Calculated properties

Crystal	Space group	Case	Functional	Remark	Result
BiScO4	Cmmm	-	the study of doping limits (r2SCAN, against HSE06's band edges)	-	p-type doping limit above the valence-band top 1.32 eV; n-type doping limit below the conduction-band bottom -0.54 eV
rhombohedral La3ScO6	No. 148	-	G0W0 with spin-orbit coupling	-	calculated band gap 6.50 eV
orthorhombic Ba2MgP2(021) surface	No. 36	-	r2SCAN+rVV10	may be polar	surface energy 0.79 J/m2
tetragonal LaAlSi	No. 109	-	DFT-r2SCAN	-	net magnetic moment 0.00 μB/atom
hexagonal InGa2N3	No. 186	-	DFT-r2SCAN	-	formation energy -0.39 eV/atom
Ti3GeN2	P63/mmc	-	DFT-r2SCAN	-	density 5.83 g/cm³; energy above competing phases 22 meV/atom; cohesive energy 6.09 eV/atom; states at Fermi level 0.42 per eV per atom
zincblende GeSi	No. 216	Co-on-Si substitution	the study of a defect (r2SCAN, against HSE06's band edges)	-	defect's formation energy in mid-gap, under the growth that favours it 2.84 eV
Sr3Ag2Au3	Cmcm	-	r2SCAN+rVV10	-	elongation of the equilibrium shape 1.07; flatness of the equilibrium shape 1.05; share of the equilibrium shape on its main form of face 28 %; mean surface energy of the equilibrium shape 0.823 J/m²; formation energy of a 5 nm particle -0.418 eV per atom; sphericity of the equilibrium shape 0.95
trigonal Er2CI2	No. 164	-	the study of doping limits (r2SCAN+rVV10, against HSE06's band edges)	-	n-type doping limit below the conduction-band bottom -0.70 eV; p-type doping limit above the valence-band top 0.68 eV
rhombohedral Co3GaSnS2	No. 166	-	r2SCAN+rVV10	-	formation energy -0.32 eV/atom
TiGe	Pnma	-	DFT (LDA)	-	formation energy -0.69 eV/atom
orthorhombic InGaN2	No. 26	neutral vacancy on the N sublattice	DFT-r2SCAN	-	change of the net moment by a vacancy 0.00 μB